We ran mBEEF on Rh5Zn intermetallic [P4/mmm] and found that its N(E) within ~0.2 eV of E_F is 1.139 states/eV per atom.
We ran DFT-PBEsol on SrCd3Ga intermetallic [I4mm] and found that its N(E) within ~0.2 eV of E_F is 0.448 states/eV per atom.
When CuSiP2 [P-4m2] is calculated with DFT (LDA), the N(E) within ~0.2 eV of E_F is 0.323 states/eV per atom, the mean carrier speed at the Fermi energy is 5.163 10⁵ m/s, the Hill shear modulus is 42.27 GPa, the VRH-averaged elastic modulus E is 112.4 GPa, the stiffness matrix element C11 is 149.9 GPa and the stiffness matrix element C12 is 76.31 GPa.
When AlB2-type TaB2 (+2.4% biaxial strain in the (10-10) plane, other dimensions held) is calculated with DFT (r2SCAN), the N(E) within ~0.2 eV of E_F is 0.359 states/eV per atom, the mean carrier speed at the Fermi energy is 8.428 10⁵ m/s, the energy difference ΔE with respect to the unstrained lattice is 23.40 meV atom⁻¹ and the direction-averaged in-plane stress σ_ip (positive for tension) is 16.21 GPa.
We ran rev-vdW-DF2 on ordered Hf0.75Zr0.25N [Pmm2] (on the lattice of Hf3TiN4) and found that its N(E) within ~0.2 eV of E_F is 0.251 states/eV per atom.
When WZrGeS6 [P3m1] is calculated with hybrid DFT (HSE06), the N(E) within ~0.2 eV of E_F is 0.136 states/eV per atom.
We ran PBEsol+SOC on HfTiMoAu [P4mm] (remark: doubtful) and found that its N(E) within ~0.2 eV of E_F is 0.789 states/eV per atom.
We ran optB86b-vdW on YAuAgIn intermetallic [F-43m] and found that its N(E) within ~0.2 eV of E_F is 0.378 states/eV per atom and its mean carrier speed at the Fermi energy is 7.457 10⁵ m/s.
When ZrNb2N (zirconium niobium nitride) [P4/nmm] is calculated with MS-B86bl, the N(E) within ~0.2 eV of E_F is 0.691 states/eV per atom.
When ScO2 (scandium oxide) [P-1] (+2% uniaxial strain along [001]) is calculated with optB88-vdW, the N(E) within ~0.2 eV of E_F is 0.323 states/eV per atom.
We ran DFT-PBEsol on NbTaCN [P-3m1] and found that its N(E) within ~0.2 eV of E_F is 0.506 states/eV per atom, its Hill shear modulus is 201.5 GPa, its VRH-averaged elastic modulus E is 498.6 GPa, its stiffness matrix element C11 is 538.5 GPa, its stiffness matrix element C12 is 160.1 GPa and its stiffness matrix element C13 is 194.8 GPa.
When Nb4B2SnGe [P-6m2] is calculated with DFT-PBEsol, the N(E) within ~0.2 eV of E_F is 0.518 states/eV per atom.
We ran hybrid DFT (HSE06) on InB4P3As2 [R3m] (at 1.5 GPa) and found that its N(E) within ~0.2 eV of E_F is 0.133 states/eV per atom.
We ran MS0 on C15 MgZn2 [Fd-3m] and found that its N(E) within ~0.2 eV of E_F is 0.221 states/eV per atom.
We ran optB88-vdW on SnTe2 (tin telluride) [Pnnm] and found that its N(E) within ~0.2 eV of E_F is 0.288 states/eV per atom.
We ran DFT (r2SCAN) on Cr2MoVN4 [P3m1] (+2.4% biaxial strain in the (0001) plane, other dimensions held) and found that its N(E) within ~0.2 eV of E_F is 0.557 states/eV per atom, its energy difference ΔE with respect to the unstrained lattice is 23.79 meV atom⁻¹ and its direction-averaged in-plane stress σ_ip (positive for tension) is 17.30 GPa.
When NiAu intermetallic [P4/nmm] (at 4 GPa) is calculated with WC, the N(E) within ~0.2 eV of E_F is 1.040 states/eV per atom, the mean carrier speed at the Fermi energy is 2.386 10⁵ m/s, the spin polarization near the Fermi level is -61.22 % and the largest single-site spin moment (m_max) is 0.505 μ_B.
We ran DFT-PBEsol on Mg3Rh2CuIn3 intermetallic [P-62m] and found that its N(E) within ~0.2 eV of E_F is 0.427 states/eV per atom, its Hill shear modulus is 43.08 GPa, its VRH-averaged elastic modulus E is 112.8 GPa, its stiffness matrix element C11 is 163.9 GPa, its stiffness matrix element C12 is 73.62 GPa and its stiffness matrix element C13 is 71.46 GPa.
When Nb4GeSn3 [P-43m] is calculated with PBEsol+SOC, the N(E) within ~0.2 eV of E_F is 1.396 states/eV per atom.
When HgP2 (mercury phosphide) [P63/mmc] (at 2 GPa) is calculated with DFT (LDA), the N(E) within ~0.2 eV of E_F is 0.060 states/eV per atom.
When InB3Sb4 [Cm] is calculated with DFT (r2SCAN), the N(E) within ~0.2 eV of E_F is 0.077 states/eV per atom.
When CrMn2Ga [Fm-3m] (+2.4% biaxial strain in the (001) plane, other dimensions held) is calculated with BLYP, the N(E) within ~0.2 eV of E_F is 1.042 states/eV per atom, the mean carrier speed at the Fermi energy is 2.506 10⁵ m/s, the spin polarization near the Fermi level is -39.02 % and the largest single-site spin moment (m_max) is 3.314 μ_B.
When FeCuN [P4/nmm] is calculated with DFT-PBEsol, the N(E) within ~0.2 eV of E_F is 0.778 states/eV per atom, the spin polarization near the Fermi level is -47.72 %, the Hill shear modulus is 61.22 GPa, the VRH-averaged elastic modulus E is 167.2 GPa, the stiffness matrix element C11 is 351.0 GPa and the stiffness matrix element C12 is 207.2 GPa.
We ran hybrid DFT (HSE06) on IrCuZnSn [I-4m2] and found that its N(E) within ~0.2 eV of E_F is 0.309 states/eV per atom, its mean carrier speed at the Fermi energy is 5.932 10⁵ m/s, its Hill shear modulus is 64.91 GPa, its VRH-averaged elastic modulus E is 171.8 GPa, its stiffness matrix element C11 is 215.7 GPa and its stiffness matrix element C12 is 127.4 GPa.
When AlCu intermetallic [P6/mmm] is calculated with WC, the N(E) within ~0.2 eV of E_F is 0.309 states/eV per atom.
When PdPtIn2 intermetallic [Fm-3m] is calculated with PBEsol+SOC, the N(E) within ~0.2 eV of E_F is 0.371 states/eV per atom.
When BiZn4TeSBr [I-4m2] is calculated with r2SCAN+SOC, the N(E) within ~0.2 eV of E_F is 0.256 states/eV per atom.
When NbW3 intermetallic [Fm-3m] is calculated with WC, the N(E) within ~0.2 eV of E_F is 0.413 states/eV per atom and the mean carrier speed at the Fermi energy is 8.021 10⁵ m/s.
We ran PBEsol+SOC on TaNbMn [Imma] and found that its N(E) within ~0.2 eV of E_F is 0.940 states/eV per atom, its largest single-site spin moment (m_max) is 0.810 μ_B and its maximum absolute site-resolved orbital moment m_orb is 0.026 μ_B.
We ran DFT (r2SCAN) on Sc3NiGa2Al3 intermetallic [P-62m] and found that its N(E) within ~0.2 eV of E_F is 0.275 states/eV per atom.
We ran SOGGA on ZrCo2P2 (zirconium cobalt phosphide) [I4/mmm] and found that its N(E) within ~0.2 eV of E_F is 0.485 states/eV per atom, its spin polarization near the Fermi level is 4.27 % and its largest single-site spin moment (m_max) is 0.468 μ_B.
We ran DFT-PBEsol on Zr2As (zirconium arsenide) [I4/mmm] (+2% uniaxial strain along [001], other dimensions held) and found that its N(E) within ~0.2 eV of E_F is 0.603 states/eV per atom, its energy difference ΔE with respect to the unstrained lattice is 6.042 meV atom⁻¹ and its σ_uniaxial (tensile > 0) is 4.798 GPa.